Computed values

Crystal & Space group & Method & Result \\
\hline
tetragonal LaRuAuGa2 & P4/nmm, No. 129 & HSE06 hybrid DFT & average DOS within approximately ±0.2 eV of the Fermi level 0.584 states/eV per atom \\
hexagonal Sc3GeN2 & P63/mmc, No. 194 & PET-MAD-S 1.6 (machine-learned potential) & lowest ω_opt(Γ) (< 0 if imaginary) 81.67 cm⁻¹ \\
tetragonal V3NbCo2 & P4/mmm, No. 123 & GGA-PBEsol & c12 233.9 GPa; c13 151.0 GPa; c33 217.0 GPa; c44 53.59 GPa; νH 0.440 \\
SrNiPdSi & P-3m1 & SOGGA & V/N 19.2 Å^3/atom \\